Computed values

| Crystal | Symmetry | Case | Functional | Remark | Result |
|---|---|---|---|---|---|
| Mn3Fe3(PO4)4 | P21 | - | r²SCAN | the magnetic order is undecided | magnetization M 0.04 μB per atom |
| Hf3SnO8 | P2 | - | HSE06, on the structure from r²SCAN | - | HSE06 electronic dielectric constant 4.08 |
| Zn2SiSe4 | I-4 | temperature: 300 | Boltzmann equation in PET-MAD, on a structure that the potential relaxed and DFT didn't | - | average lattice thermal conductivity at 300 K from the Boltzmann transport equation with a machine-learned potential 7.30 W m⁻¹ K⁻¹; phonon thermal conductivity in the direction of highest conductivity at 300 K from Boltzmann transport calculations with an ML potential 7.75 W m⁻¹ K⁻¹; Boltzmann-transport lattice thermal conductivity κ_l along the poorest-conducting direction at 300 K from a machine-learned force field 6.38 W m⁻¹ K⁻¹; MLIP-based Boltzmann-transport lattice thermal conductivity anisotropy (highest/lowest direction) at 300 K 1.21; average isotopically pure lattice thermal conductivity at 300 K (BTE, machine-learning potential) 7.58 W m⁻¹ K⁻¹; MLIP-predicted mean relative line width of the phonon modes at 300 K from the Peierls-Boltzmann equation 0.86 % |
| BaMg3Hg2 | C2/m | - | PBEsol | - | electrical resistivity due to phonon scattering at 300 K along the least resistive direction 29.56 μΩ·cm; electrical resistivity anisotropy ratio (max/min) 2.50; resistivity due to phonon scattering at 77 K, calculated with Ziman's formula 10.13 μΩ·cm; temperature coefficient of resistivity (TCR) due to electron-phonon scattering at 300 K 0.346 % per K; Drude relaxation time at 300 K 8.9 fs; PBEsol plasma energy 3.36 eV |